Computed values

AmOBr, ultrathin sheet by PBEsol+U (remark: doubtful) → density of states N(E) averaged over approximately EF ± 0.4 eV 0.001 states/eV per atom
tetragonal ordered Sn0.1Ge0.9 [#119], Al substituting for Sn, 1 in 5 by r2SCAN meta-GGA → density of states N(E) averaged over approximately EF ± 0.4 eV 0.101 states/eV per atom
Ti2Ga [Cmcm], Hf substituting for Ti (next to 6 Ga and 6 Ti), 4.17% Hf by DFT (PBEsol) → density of states N(E) averaged over approximately EF ± 0.4 eV 1.040 states/eV per atom
trigonal AuCuSn2 intermetallic [#156] by r2SCAN meta-GGA → density of states N(E) averaged over approximately EF ± 0.4 eV 0.329 states/eV per atom
tetragonal Ni2AuZn intermetallic [#123], neutral Au antisite on the Zn site, 32-atom cell by DFT-LDA → density of states N(E) averaged over approximately EF ± 0.4 eV 1.155 states/eV per atom, spin polarisation of the electronic states near the Fermi level -17.77 %, total spin moment per cell 2.858 μ_B, maximum site-projected spin moment 0.184 μ_B
Pt8AgAu [P2/m] by HISS → density of states N(E) averaged over approximately EF ± 0.4 eV 0.784 states/eV per atom, enthalpy of mixing ΔH_mix from the R-3m end members Pt4Ag and Pt4Au -5.531 meV atom⁻¹
trigonal Au2In3 intermetallic [#164] by r2SCAN+SOC → density of states N(E) averaged over approximately EF ± 0.4 eV 0.352 states/eV per atom
Zr3Co8In [P3m1], Pd substituting for Co (site 2 of 4), 1 in 24 by r2SCAN meta-GGA → density of states N(E) averaged over approximately EF ± 0.4 eV 0.957 states/eV per atom, spin polarisation of the electronic states near the Fermi level -41.63 %, total spin moment per cell 30.66 μ_B, maximum site-projected spin moment 1.757 μ_B